DFT results

Task: estimate the LDA result for rhombohedral IrTiSi₄ (No. 166) (constrained to the TiNiSi₄ lattice).
Answer: electronic DOS in a window of about ±0.2 eV centered on the Fermi energy 0.344 states/eV per atom

Task: estimate the AM05 result for orthorhombic Cr₂NbSi₆ (No. 21).
Answer: electronic DOS in a window of about ±0.2 eV centered on the Fermi energy 0.444 states/eV per atom

Task: estimate the PBEsol result for orthorhombic Pt₅PdGe₃ (No. 38) (+3.6% shear deformation between [100] and [001]).
Answer: electronic DOS in a window of about ±0.2 eV centered on the Fermi energy 0.213 states/eV per atom, strain energy per atom 4.712 meV atom⁻¹ and shear stress 2.759 GPa

Q: What does LDA give for hexagonal GaPtMn (No. 194)?
A: The electronic DOS in a window of about ±0.2 eV centered on the Fermi energy is 0.530 states/eV per atom, the spin polarization ratio near the Fermi energy is -30.43 % and the largest atomic spin magnetic moment is 2.978 μB.

Q: What does r2SCAN+rVV10 give for Fe3Rh (Fm-3m)?
A: The electronic DOS in a window of about ±0.2 eV centered on the Fermi energy is 0.320 states/eV per atom, the ⟨vF⟩ is 5.719 10⁵ m/s, the spin polarization ratio near the Fermi energy is -36.74 % and the largest atomic spin magnetic moment is 3.018 μB.

Task: estimate the PBE result for cubic niobium nitride (NbN) (No. 225).
Answer: electronic DOS in a window of about ±0.2 eV centered on the Fermi energy 0.480 states/eV per atom

Q: What does r2SCAN give for rhombohedral TaTiSi₂ (No. 166)?
A: The electronic DOS in a window of about ±0.2 eV centered on the Fermi energy is 0.560 states/eV per atom and the ⟨vF⟩ is 4.401 10⁵ m/s.

Q: What does PBEsol give for FeB-type MnB (Pnma) (no spin)?
A: The electronic DOS in a window of about ±0.2 eV centered on the Fermi energy is 1.205 states/eV per atom.

Task: estimate the PBEsol result for tetragonal AuPt (No. 123) (+0.5% (110) biaxial strain).
Answer: electronic DOS in a window of about ±0.2 eV centered on the Fermi energy 0.816 states/eV per atom, ⟨vF⟩ 4.919 10⁵ m/s, strain energy per atom 0.336 meV atom⁻¹ and mean in-plane stress (negative in compression) 0.604 GPa

Task: estimate the PBEsol result for hexagonal TaSiC₂ (No. 186).
Answer: electronic DOS in a window of about ±0.2 eV centered on the Fermi energy 0.340 states/eV per atom

Q: What does PBEsol give for rhombohedral HfScC₂ (No. 166)?
A: The electronic DOS in a window of about ±0.2 eV centered on the Fermi energy is 0.450 states/eV per atom and the ⟨vF⟩ is 5.893 10⁵ m/s.

Q: What does PBEsol give for titanium nitride (TiN) (under uniaxial strain of +3% in the [001] direction)?
A: The electronic DOS in a window of about ±0.2 eV centered on the Fermi energy is 0.413 states/eV per atom, the ⟨vF⟩ is 7.149 10⁵ m/s, the strain energy per atom is 14.70 meV atom⁻¹ and the uniaxial stress (+ tensile, − compressive) is 15.52 GPa.

Q: What does LAK give for tetragonal Hg₂BaAs₂ (No. 139) (under uniaxial strain of -1.2% in the [110] direction)?
A: The electronic DOS in a window of about ±0.2 eV centered on the Fermi energy is 0.294 states/eV per atom.

Q: What does PBE+D3(BJ) give for monoclinic ordered Al₂Se₁.₅Te₁.₅ (No. 10)?
A: The electronic DOS in a window of about ±0.2 eV centered on the Fermi energy is 0.174 states/eV per atom.

Task: estimate the PBEsol result for a sheet of WCSe.
Answer: electronic DOS in a window of about ±0.2 eV centered on the Fermi energy 0.305 states/eV per atom

Q: What does r2SCAN give for trigonal Bi₂NiMn (No. 164)?
A: The electronic DOS in a window of about ±0.2 eV centered on the Fermi energy is 0.517 states/eV per atom, the spin polarization ratio near the Fermi energy is -29.47 % and the largest atomic spin magnetic moment is 4.023 μB.

Task: estimate the PBEsol result for orthorhombic PbCrO₄ (No. 65) (constrained to the CrSnO₄ lattice).
Answer: electronic DOS in a window of about ±0.2 eV centered on the Fermi energy 0.423 states/eV per atom, spin polarization ratio near the Fermi energy 99.27 % and largest atomic spin magnetic moment 1.942 μB

Q: What does LAK give for tetragonal MoTiHf₂N₄ (No. 99) (6 GPa)?
A: The electronic DOS in a window of about ±0.2 eV centered on the Fermi energy is 0.453 states/eV per atom.

Q: What does PBEsol give for epsilon-Cu3Sn (Pmmn)?
A: The electronic DOS in a window of about ±0.2 eV centered on the Fermi energy is 0.265 states/eV per atom.

Q: What does PBEsol give for orthorhombic ordered W₀.₅Mo₀.₅ (No. 67) (-1.5% (001) biaxial strain)?
A: The electronic DOS in a window of about ±0.2 eV centered on the Fermi energy is 0.543 states/eV per atom, the ⟨vF⟩ is 7.550 10⁵ m/s, the strain energy per atom is 12.27 meV atom⁻¹ and the mean in-plane stress (negative in compression) is -8.416 GPa.

Task: estimate the LDA (VWN) result for HfW (Pm-3m) (+2.4% biaxial strain in the (110) plane, other dimensions held).
Answer: electronic DOS in a window of about ±0.2 eV centered on the Fermi energy 1.632 states/eV per atom and ⟨vF⟩ 4.844 10⁵ m/s

Task: estimate the PBEsol result for awaruite (FeNi₃) (+2.4% (110) biaxial strain).
Answer: electronic DOS in a window of about ±0.2 eV centered on the Fermi energy 0.761 states/eV per atom, ⟨vF⟩ 3.099 10⁵ m/s, spin polarization ratio near the Fermi energy -60.27 %, largest atomic spin magnetic moment 2.871 μB, strain energy per atom 15.64 meV atom⁻¹ and mean in-plane stress (negative in compression) 9.730 GPa
Experimentally, unstrained FeNi3 (Cu3Au type (L1_2), Pm-3m) has an ordered moment of 2.97 μB (for Fe, 298 K, neutron diffraction and magnetization).

Q: What does SCAN give for tetragonal bismuth (Bi) (No. 129) (0.5 GPa) (remark: doubtful)?
A: The electronic DOS in a window of about ±0.2 eV centered on the Fermi energy is 0.544 states/eV per atom and the ⟨vF⟩ is 14.10 10⁵ m/s.

Q: What does MS2 give for tetragonal ordered AlP₀.₅Sb₀.₅ (No. 123)?
A: The electronic DOS in a window of about ±0.2 eV centered on the Fermi energy is 0.496 states/eV per atom and the ⟨vF⟩ is 5.801 10⁵ m/s.